Computed values

Formula  Symmetry  Case  Theory  Remark  Result
cubic Li-Mg-Cu-Sn compound LiMgCuSn  F-43m  -  GGA-PBEsol  -  D(E) averaged from about 0.2 eV below to about 0.2 eV above EF 0.176 states/eV per atom; mean Fermi speed 8.230 10⁵ m/s; Hill-averaged shear modulus GH 32.55 GPa; VRH Young's modulus 83.49 GPa; single-crystal elastic constant C11 83.75 GPa; single-crystal elastic constant C12 54.05 GPa
orthorhombic VMoSiGe  Pmm2  -  r²SCAN  -  D(E) averaged from about 0.2 eV below to about 0.2 eV above EF 0.635 states/eV per atom
Ru2Pt3Ag  P4/mmm  -  HSE  -  D(E) averaged from about 0.2 eV below to about 0.2 eV above EF 0.724 states/eV per atom; Hill-averaged shear modulus GH 106.9 GPa; VRH Young's modulus 278.6 GPa; single-crystal elastic constant C11 451.7 GPa; single-crystal elastic constant C12 127.5 GPa; single-crystal elastic constant C13 167.8 GPa
orthorhombic Hf-Au compound Hf5Au  Cmmm  -  r2SCAN+SOC  -  D(E) averaged from about 0.2 eV below to about 0.2 eV above EF 1.069 states/eV per atom
MgSrCu2  P63/mmc  -  AM05+SOC  -  D(E) averaged from about 0.2 eV below to about 0.2 eV above EF 0.473 states/eV per atom
CaRhSi  P4/nmm  -  vdW-DF-cx  -  D(E) averaged from about 0.2 eV below to about 0.2 eV above EF 0.475 states/eV per atom
WCo8  I4/mmm  -  GAM  -  D(E) averaged from about 0.2 eV below to about 0.2 eV above EF 1.166 states/eV per atom; spin polarization near EF -65.89 %; largest local spin magnetic moment μ_spin 1.512 μ_B
rhombohedral yttrium platinum silicide (Y2Pt3Si)  R-3m  -  LDA  -  D(E) averaged from about 0.2 eV below to about 0.2 eV above EF 0.390 states/eV per atom
Mg3Er  Fm-3m  -  SOGGA  -  D(E) averaged from about 0.2 eV below to about 0.2 eV above EF 2.023 states/eV per atom; mean Fermi speed 1.444 10⁵ m/s; spin polarization near EF -80.67 %; largest local spin magnetic moment μ_spin 2.449 μ_B
orthorhombic platinum germanide (PtGe2)  Pnnm  (001) plane strained biaxially by +2%  TASK  -  D(E) averaged from about 0.2 eV below to about 0.2 eV above EF 0.329 states/eV per atom
monoclinic Ba-Pt compound Ba4Pt  P2/m  -  GGA-PBEsol  -  D(E) averaged from about 0.2 eV below to about 0.2 eV above EF 0.789 states/eV per atom; Hill-averaged shear modulus GH 6.01 GPa; VRH Young's modulus 15.41 GPa; Voigt-Reuss-Hill Poisson ratio ν_VRH 0.282; longitudinal wave velocity of the polycrystalline aggregate 2.012 km s⁻¹; transverse elastic wave velocity in the polycrystal 1.108 km s⁻¹
tetragonal Ta-Pd compound Ta5Pd2  I4/mmm  -  PBEsol+SOC  -  D(E) averaged from about 0.2 eV below to about 0.2 eV above EF 0.865 states/eV per atom
monoclinic Ca-Zn-Al compound Ca2Zn3Al  Cm  -  HISS  -  D(E) averaged from about 0.2 eV below to about 0.2 eV above EF 0.356 states/eV per atom
YWB4  P6/mmm  -  LDA  -  D(E) averaged from about 0.2 eV below to about 0.2 eV above EF 0.264 states/eV per atom
orthorhombic Ru-Cu compound RuCu5  Cmmm  -  GGA-PBEsol  -  D(E) averaged from about 0.2 eV below to about 0.2 eV above EF 0.832 states/eV per atom; Hill-averaged shear modulus GH 56.07 GPa; VRH Young's modulus 153.1 GPa; Voigt-Reuss-Hill Poisson ratio ν_VRH 0.366; longitudinal wave velocity of the polycrystalline aggregate 5.185 km s⁻¹; transverse elastic wave velocity in the polycrystal 2.386 km s⁻¹
orthorhombic hafnium niobium carbide (Hf3NbC4)  Cmmm  -  SOGGA  -  D(E) averaged from about 0.2 eV below to about 0.2 eV above EF 0.214 states/eV per atom
tetragonal Ca-Y-Sn compound CaYSn2  P4/mmm  -  LDA  -  D(E) averaged from about 0.2 eV below to about 0.2 eV above EF 0.648 states/eV per atom; mean Fermi speed 5.936 10⁵ m/s
AlGeSi6  R3  -  GGA-PBEsol  -  D(E) averaged from about 0.2 eV below to about 0.2 eV above EF 0.232 states/eV per atom
tetragonal lanthanum copper phosphide (LaCuP)  I41md  -  vdW-DF-cx  -  D(E) averaged from about 0.2 eV below to about 0.2 eV above EF 0.659 states/eV per atom
tetragonal Sc-Co-Pd compound Sc2CoPd  P4/mmm  -  WC  -  D(E) averaged from about 0.2 eV below to about 0.2 eV above EF 0.554 states/eV per atom; mean Fermi speed 5.162 10⁵ m/s; spin polarization near EF 3.79 %; largest local spin magnetic moment μ_spin 0.792 μ_B
monoclinic CuAgHgSnSe2Te2  C2  (010) plane strained biaxially by +0.8%  r2SCAN+D3(BJ)+SOC  -  D(E) averaged from about 0.2 eV below to about 0.2 eV above EF 0.063 states/eV per atom
tetragonal calcium ruthenium rhodium phosphide (CaRuRhP2)  I-4m2  -  r²SCAN  -  D(E) averaged from about 0.2 eV below to about 0.2 eV above EF 0.357 states/eV per atom; direction-averaged Drude plasma frequency 3.896 eV; ab-plane unscreened plasma frequency 3.628 eV; free-carrier plasma energy in the c direction 4.382 eV; direction-averaged ρλ 17.85 10⁻¹⁶ Ω m²; in-plane ρλ product 19.36 10⁻¹⁶ Ω m²
tetragonal Ta-Mo-Ir compound TaMoIr2  I-4m2  -  HSE12s  -  D(E) averaged from about 0.2 eV below to about 0.2 eV above EF 0.674 states/eV per atom; mean Fermi speed 4.598 10⁵ m/s
hexagonal ordered W0.4Mo0.6N  P-6m2  -  r²SCAN  -  D(E) averaged from about 0.2 eV below to about 0.2 eV above EF 0.568 states/eV per atom
stannite Cu2MnSnSe4  I-42m  (001) plane strained biaxially by -1%  optB88-vdW  -  D(E) averaged from about 0.2 eV below to about 0.2 eV above EF 0.142 states/eV per atom; spin polarization near EF 16.74 %; largest local spin magnetic moment μ_spin 4.100 μ_B
tetragonal lanthanum silver silicide (LaAg4Si2)  I4/mmm  -  WC  -  D(E) averaged from about 0.2 eV below to about 0.2 eV above EF 0.344 states/eV per atom
rhombohedral Ta-Nb-Mo compound TaNbMo3  R3m  -  GGA-PBEsol  -  D(E) averaged from about 0.2 eV below to about 0.2 eV above EF 0.536 states/eV per atom; Hill-averaged shear modulus GH 100.8 GPa; VRH Young's modulus 266.1 GPa; single-crystal elastic constant C11 381.9 GPa; single-crystal elastic constant C12 171.4 GPa; single-crystal elastic constant C13 193.6 GPa
Sc2GaC  R3m  on the lattice of Ti2GaC  rMS-RPBEl  -  D(E) averaged from about 0.2 eV below to about 0.2 eV above EF 0.571 states/eV per atom; mean Fermi speed 3.481 10⁵ m/s
A15 Mo3Sn  Pm-3n  -  HSE  -  D(E) averaged from about 0.2 eV below to about 0.2 eV above EF 0.488 states/eV per atom
Ba2RuZnO6  Fm-3m  -1% uniaxial strain along [111]  GGA-PBEsol  not the ground state  D(E) averaged from about 0.2 eV below to about 0.2 eV above EF 0.518 states/eV per atom; spin polarization near EF 86.23 %; largest local spin magnetic moment μ_spin 1.021 μ_B; energy difference ΔE with respect to the unstrained lattice 0.808 meV/atom; tension-positive uniaxial stress -2.023 GPa
NbPd2  Immm  -3% biaxial strain in the (100) plane, other dimensions held  rVV10  -  D(E) averaged from about 0.2 eV below to about 0.2 eV above EF 0.619 states/eV per atom; mean Fermi speed 5.124 10⁵ m/s; energy difference ΔE with respect to the unstrained lattice 45.24 meV/atom; ⟨σ∥⟩ (tension positive) -15.82 GPa
SrAuCuGe2  I-4m2  -  HSE  -  D(E) averaged from about 0.2 eV below to about 0.2 eV above EF 0.274 states/eV per atom; Hill-averaged shear modulus GH 41.60 GPa; VRH Young's modulus 105.8 GPa; single-crystal elastic constant C11 142.9 GPa; single-crystal elastic constant C12 23.76 GPa; single-crystal elastic constant C13 55.64 GPa